First-principles data

When the band of the antisymmetric C-H stretch of CH2 bonded to C and N (mixed with the symmetric C-H stretch of CH3 bonded to C; the higher in wavenumber of 2 such; one mode per cell) at the reacting site before the step (O)2Hf(NEtMe)2* + H2O → (O)2Hf(NEtMe)(OH)* + HNEtMe (earlier: Hf(NEtMe)4 binds at O-H and loses NEtMe as HNEtMe, then the grafted group loses NEtMe as HNEtMe to another O-H) on amorphous SiO2 with 4.1 OH per nm² (1.5 nm² cell) is calculated with r2SCAN+rVV10 (remark: not checked against measurements; one small patch, and a learned potential made the glass), the IR intensity per cell from the dynamic dipole normal to the surface is 10 km/mol.